Simulation summary

Task: estimate the DFT (PBE) result for ReON (R3m).
Answer: ΔE_f -0.5 eV atom⁻¹

Q: What does r2SCAN+D4 give for S4Ti2V (C2/m)?
A: The volume is 17 Å³/atom.

Experimentally, CaO6Ta2 (phase not stated) has a band gap of 4.0 eV.
Task: estimate the HSE06 hybrid DFT result for CaO6Ta2 (Pmmn).
Answer: calculated VBM–CBM gap 4.8 eV

Q: What does HSE06 hybrid DFT give for LuO8RbW2 (C2/c)?
A: The ΔE_f is -2.5 eV atom⁻¹.

Task: estimate the r2SCAN meta-GGA result for Ag3F3NiSe (P63).
Answer: ΔE_f -1.2 eV atom⁻¹

Task: estimate the r2SCAN meta-GGA result for C3NZr4 (P63/mmc).
Answer: volume 13 Å³/atom

Task: estimate the r2SCAN meta-GGA result for Na2TcO3 (C2/m).
Answer: ΔE_f -1.8 eV atom⁻¹

When BaNNbO2 (perovskite, Pm-3m) is measured, the band gap is 1.7 eV.
Task: estimate the HSE06 hybrid DFT result for BaNNbO2 (P4mm).
Answer: calculated VBM–CBM gap 2.5 eV

Q: What does rev-vdW-DF2 give for GeH2F2 (Fmm2)?
A: The ΔE_f is -1.2 eV atom⁻¹.

Q: What does r2SCAN meta-GGA give for KRbSn2 (Cc)?
A: The volume is 42 Å³/atom.

Q: What does r2SCAN meta-GGA give for CdEu2Pt2 (Immm)?
A: The maximum magnetic moment on an individual atom is 6.80 μB, the volume magnetization μ_0M is 1.41 T, the abs(P(E_F)) is 47 % and the energy gain of the FM state over the most stable alternative spin configuration is 19 meV per magnetic atom.

Q: What does r2SCAN meta-GGA give for Fe3Hf2Mn (P63/mmc)?
A: The volume is 15 Å³/atom.